r²SCAN+rVV10 gives Pd₅Te₃ (Ama2) a mass per unit volume of 9.31 g/cm³, an energy relative to competing phases of 18 meV atom⁻¹, a cohesive energy of 4.07 eV/atom and a DOS at the Fermi level of 0.39 per eV per atom.
hybrid DFT (HSE06) gives LiPN₂ (P4₁2₁2) a computed VBM–CBM gap of 5.84 eV.
r²SCAN+U gives AlVBO₅ (P2₁/c) a computed smallest valence-to-conduction band separation at the same k-point of 1.37 eV.
r²SCAN+rVV10 gives Zn₂AuSbO₆ (Pbam) a mass per unit volume of 7.76 g/cm³, an energy relative to competing phases of 43 meV atom⁻¹ and a cohesive energy of 3.98 eV/atom.
r²SCAN+rVV10 predicts that YBC (Cmcm) has a formation enthalpy of -0.57 eV/atom.
r²SCAN+rVV10 gives NbPdS₃ (R3̄) a mass per unit volume of 4.76 g/cm³, an energy relative to competing phases of 69 meV atom⁻¹, a cohesive energy of 4.95 eV/atom and a DOS at the Fermi level of 0.31 per eV per atom.
DFT (r2SCAN) gives VRu₃Si₂ (Cmcm) (element: Ru) a largest isomer shift difference Δδ between Ru-99 sites of 0.05 mm/s and an electric quadrupole coupling at the ⁹⁹Ru nucleus of 0.15 mm/s.
DFT (r2SCAN) predicts that orthorhombic manganese phosphide has a modulus of rigidity of 115 GPa and a Young's modulus (Y) of 253 GPa.
DFT (r2SCAN) gives CaAuGaO₄ (P2₁2₁2₁) a net spin moment of 0.00 μ_B/atom.
DFT (r2SCAN) predicts that LiBe₃ZnAs₃ (R3m) (non-spin-polarized) has a V/N of 15.7 Å^3/atom.
DFT (r2SCAN) gives CuGaMoO₅ (P1̄) a formation enthalpy of -1.77 eV/atom.
r²SCAN+U+rVV10 gives NiSiO₃ (nickel metasilicate) (P6̄2m) (non-spin-polarized) a modulus of rigidity of 22.8 GPa and a Young's modulus (Y) of 59.2 GPa.
DFT (r2SCAN) gives GeRu₂O₅ (P6₃/mmc) (remark: the magnetic order is undecided) a net spin moment of 0.25 μ_B/atom.
DFT (r2SCAN) predicts that Hf₃Ti₂Co₂Pd₁₃ (C2/m) has a modulus of rigidity of 79 GPa and a Young's modulus (Y) of 207 GPa.
DFT (r2SCAN) predicts that Ta₁₉Ir₁₈Cu₃ (Pmm2) has a mass per unit volume of 18.17 g/cm³, an energy relative to competing phases of 56 meV atom⁻¹, a cohesive energy of 7.82 eV/atom and a DOS at the Fermi level of 0.50 per eV per atom.
DFT (r2SCAN) predicts that Sr₂Y₂Se₅ (P4/mmm) has a formation enthalpy of -2.00 eV/atom.
hybrid DFT (HSE06) gives CaPtH₆ (F4̄3m) a computed smallest valence-to-conduction band separation at the same k-point of 4.90 eV.
DFT (r2SCAN) predicts that Ba₂CaMnSe₄ (P2₁/m) has a mass per unit volume of 4.75 g/cm³, an energy relative to competing phases of 97 meV atom⁻¹ and a cohesive energy of 4.37 eV/atom.
DFT (r2SCAN) gives Zn3InSi (Amm2) a net spin moment of 0.00 μ_B/atom.
hybrid DFT (HSE06) predicts that HfHO (P4̄m2) has a computed VBM–CBM gap of 0.00 eV.
DFT (r2SCAN) predicts that MnCoIr₂ (P4/mmm) (remark: the magnetic order is undecided) has a site magnetic moment (max.) of 3.46 μ_B, a saturation magnetization of 0.48 T, a magnitude of the spin polarisation P at the Fermi energy of 20 % and a FM stabilisation energy against the most favourable competing order of -213 meV per magnetic atom.
r²SCAN+U gives SrBiCdFeO₆ (P2₁) a mass per unit volume of 7.33 g/cm³ and an energy relative to competing phases of 37 meV atom⁻¹.
DFT (r2SCAN) gives YHf₃N₅ (C2/m) a net spin moment of 0.00 μ_B/atom.
r²SCAN+rVV10 gives a CoZn₂Sn(101) slab (P4₂/mnm) (non-spin-polarized) an E_surf of 1.39 J m⁻².